Computed values

Crystal	Symmetry	System	Functional	Remark	Equilibrium E_a for V-vacancy-assisted diffusion from the ground-state site, V-rich [eV]	Equilibrium activation energy Q for diffusion via V vacancies in the N-rich limit, measured from its lowest-energy site [eV]
VN	P-6m2	dissolved Sc, rich limits set by the pure elements or spontaneous vacancies, ignoring other compounds	r²SCAN	this method missed its lab check; this route is in doubt	6.42	3.71